At the HSE06+D3 level, Nd2TeS2 [P-3m1] (remark: 4f moments left out) shows a net spin moment of 0.0 μB/atom.

According to rev-vdW-DF2, C1 I1 Y1 [#12] has a net spin moment of 0.0 μB/atom.

According to DFT (r2SCAN), B4 Mg2 Ru5 (100) [#55] (remark: on (100), with the saddle 0.49 eV below the gas) has a ΔE‡_diss from H2O(g) (r²SCAN) of 0.00 eV.

According to r2SCAN+rVV10, Se1 Te1 Zn2 (11-20) [#156] has a surface energy γ of 0.4 J/m2.

At the DFT (r2SCAN) level, Pd1 Sc1 Sn1 (11-22) [#190] shows a surface energy γ of 1.1 J/m2.

At the DFT (r2SCAN) level, Fe2 Si3 Tc3 (10-10) [#193] shows a surface energy γ of 2.2 J/m2.

According to DFT (r2SCAN), the (010) surface of CuZnGaSe3 [Cm] has a r²SCAN ΔE_ads(O) of 1.997 eV, a ΔE_ads(OOH) at the r²SCAN level of 3.64 eV and a r2SCAN adsorption energy of O relative to that of OOH of -1.65 eV.

According to r2SCAN+rVV10, tricarbon disulfide [#64] has a ρ_calc of 1.62 g/cm^3, a formation energy with respect to competing phases of 661 meV per atom and an atomization energy per atom of 5.20 eV atom⁻¹.

At the r2SCAN+rVV10 level, Cd1 Mg1 S1 Te1 (11-20) [#156] shows an ionisation energy of 5.5 eV.

At the hybrid DFT (HSE06) level, MnPt15Sc16O56 [R-3m] shows a computed band-gap energy of 3.1 eV.

According to DFT (r2SCAN), Mo1 Nb1 [#227] has a ρ_calc of 9.42 g/cm^3, a formation energy with respect to competing phases of 47 meV per atom, an atomization energy per atom of 6.09 eV atom⁻¹ and a density of states at the Fermi energy of 0.58 per eV per atom.

At the DFT (r2SCAN) level, the (11-21) surface of Y8BiSc18N27 [P-3m1] shows a surface energy γ of 2.1 J/m2.

According to DFT (PBEsol), Ga1 Ru4 Zr3 [#123] has a modulus of elasticity in shear of 90 GPa and a Young's modulus (Y) of 235 GPa.

According to r2SCAN+rVV10, Ba2 Cd1 Se3 [#62] has an E_form of -1.9 eV atom⁻¹.

According to r2SCAN+rVV10, Pt3 Ta1 (100) [#59] has a surface energy γ of 2.4 J/m2.

At the DD-RSH-CAM with spin-orbit coupling level, MgHgTe2 [I-42d] shows a computed smallest vertical gap relative to the band gap Eg, both from DD-RSH-CAM of 0.00 eV.

At the DFT (r2SCAN) level, Ba16 Cr1 Ge16 Si15 [#146] shows a B0 of 51 GPa.

At the r2SCAN+U+rVV10 level, gadolinium molybdate [#15] shows a B0 of 81 GPa.

At the DFT (r2SCAN) level, Bi15 O48 Sc16 W1 [#146] shows a computed band-gap energy of 1.2 eV.

According to DFT (r2SCAN), BiCu3Se4 [I-42m] has a mean atomic volume of 23 A^3/atom.

According to DFT (r2SCAN), B4 Cr1 Fe2 [#71] has a mean atomic volume of 8 A^3/atom.

According to DFT (r2SCAN), Co2 Fe3 [#166] has a mean atomic volume of 11 A^3/atom.

According to r2SCAN+rVV10, Sr3Ga3N5 [P-1] has a mean atomic volume of 15 A^3/atom.

According to DFT (r2SCAN), Ba3 In2 O5 Te1 (001) [#123] has an ionisation energy of 5.8 eV.

According to hybrid DFT (HSE06), La1 O4 Tl1 Zr1 [#129] has a computed band-gap energy of 3.0 eV.

At the r2SCAN+U level, Fe2 O6 W1 [#60] shows a maximum local magnetic moment of 3.96 μB, a saturation magnetic polarisation Js of 0.00 T and an energy by which FM order is favored over the best competing order of -97 meV per magnetic atom.

At the hybrid DFT (HSE06) level, Mg1 Te4 Zn3 [#121] shows a net spin moment of 0.0 μB/atom.

According to DFT (r2SCAN), Ca2 Pd2 Sn1 [#15] has a modulus of elasticity in shear of 25 GPa and a Young's modulus (Y) of 65 GPa.

At the r2SCAN+rVV10, against HSE06's band edges level, a H(i) center in Cd4 S1 Se1 Te2 [#121] shows an ionisation energy of the defect's deepest level with respect to the closer band edge of 0.05 eV, a donor ionization energy of 0.05 eV, an acceptor CTL w.r.t. VBM of 1.33 eV and a formation energy of H_i⁺ at the VBM of 0.49 eV.

At the DFT (r2SCAN) level, Pr2Cu5Al5 [Pmmm] shows a ρ_calc of 6.00 g/cm^3, a formation energy with respect to competing phases of 96 meV per atom and a density of states at the Fermi energy of 0.48 per eV per atom.

According to DFT (r2SCAN), N6 Si2 Sr5 [#15] has a mean atomic volume of 17 A^3/atom.

At the DFT (r2SCAN) level, Ruddlesden–Popper NaSmTiO4 [#129] shows a ρ_calc of 5.35 g/cm^3 and a formation energy with respect to competing phases of 10 meV per atom.